First-principles data

formula & space group & method & remark & E$_{form}$ [eV atom⁻¹] & expt. \\
\hline
PbVO3Cl & Pnma & BLYP & it relaxed far from the starting structure & -2.00 & - \\
ZrGeTe4 & Cmc21 & PBE0 & - & -0.64 & - \\
ReCl$_3$ & R$\bar{3}$m, No. 166 & PBE+D3 & - & -0.77 & formation enthalpy = -263.59 kJ/mol (298 K) \\
ottemannite Sn$_2$S$_3$ & Pnma, No. 62 & r2SCAN+D3 & - & -0.52 & formation enthalpy = -0.546 eV/atom (298 K) \\
Er$_3$Al$_5$O$_{12}$ & Ia$\bar{3}$d, No. 230 & r2SCAN+D3 & - & -3.65 & - \\
CaZn2P2 & P-3m1 & HSEsol & - & -0.81 & - \\
Ba$_4$B$_{11}$O$_{20}$F & Cmc2$_1$, No. 36 & r2SCANh & - & -2.93 & - \\
trippkeite (CuAs$_2$O$_4$) & - & optB88-vdW & - & -1.13 & - \\
tetragonal MgH$_2$ & - & r2SCAN+rVV10 & - & -0.28 & formation enthalpy = -75.3 kJ/mol (rutile) \\
rock salt NiO & - & r2SCAN meta-GGA & - & -1.19 & formation enthalpy = -1.27 eV/atom (NaCl type, 298 K) \\
In$_2$BP$_3$O$_{12}$ & P6$_3$/m, No. 176 & vdW-DF3-opt2 & - & -2.21 & - \\
ilmenite-type NiTiO$_3$ & - & rVV10 & - & -2.29 & formation enthalpy = -1202.4 kJ/mol (298 K) \\